DFT results

An F atom (in F3W; bonded to W, and to W of the surface; one of 2 alike) of the adsorbed product of the step WF4* → WF3* + F* (earlier: WF6 dissociates at its bond to F, then the fragment gives F to the face) on clean W(110) surface (θ = 0.88 nm⁻²) was studied in r2SCAN+rVV10 (remark: the product may have lower forms), where its F–W bond length equals 2.01 Å, its bond length between adsorbate F and surface W equals 2.14 Å and its height along the surface normal, measured from the adsorbate-free slab's topmost heavy atom equals 2.2 Å.